DFT results

When the solute Pt on the (111) surface of Cu [Fm-3m] (unreconstructed, with the A step (close-packed, with a square microfacet), on the vicinal (557) surface with terraces 12.4 Å wide, one Pt per 7.6 Å of step, with Pt as an adatom on the terrace, in an hcp hollow) is calculated with PBEsol (remark: not checked against measurements; on a coarse k-mesh), the E − E(adatom at its most stable terrace site) is 0.09 eV.
When tungsten as a solute on the (111) face of Ir (iridium) [Fm$\bar{3}$m] (unreconstructed stepped (332) slab, type-B close-packed step edge with a triangular microfacet, terraces 12.5 Å across, terrace-adsorbed W in the fcc hollow position, 8.1 Å of step per adatom) is calculated with PBEsol (remark: not checked against measurements; on a coarse k-mesh), the E − E(adatom at its most stable terrace site) is 0.19 eV.